DFT results

formula & symmetry & system & functional & remark & result \\
\hline
m-hafnium oxide & - & vanadium-on-Hf substitution, net spin 2 μB at charge -1 and 3 μB at charge -2 & r2SCAN meta-GGA & such energies were too low in their lab check & vertical photoionisation energy for electron release from charge state -2 1.64 eV \\
beta-Si3N4 & P63/m & interstitial C, net spin 1 μB at charge +1 and 2 μB at charge 0, in a metastable form at charge 0 & HSE06 hybrid DFT & such energies were too low in their lab check & vertical photoionisation energy for electron release from charge state 0 4.19 eV; photon energy of vertical emission on hole capture at charge 0, if radiative 1.58 eV \\
alpha-quartz silica & No. 154 & Zr-on-Si substitution, net spin 0 μB at charge 0 and 1 μB at charge -1 & HSE06 hybrid DFT & the same atoms are lower as another defect; such energies were too low in their lab check & vertical photoionisation energy for electron release from charge state -1 1.94 eV; photon energy of vertical emission on hole capture at charge -1, if radiative 5.88 eV \\
monoclinic zirconia & - & Os-on-Zr substitution, net spin 1 μB at charge -3 and 0 μB at charge -4, in a metastable form at charge -4 & DD-r²SCAN & one charge is never the lowest (negative U); it has rearranged away from the named sites; such values missed their lab check & vertical photoionisation energy for electron release from charge state -4 1.17 eV \\
beta-gallium oxide & No. 12 & C interstitial defect, net spin 0 μB at charge 0 and 1 μB at charge -1, in a metastable form at charge 0 & HISS & a lower electronic state was found; such values missed their lab check & vertical photoionisation energy for electron release from charge state -1 2.98 eV \\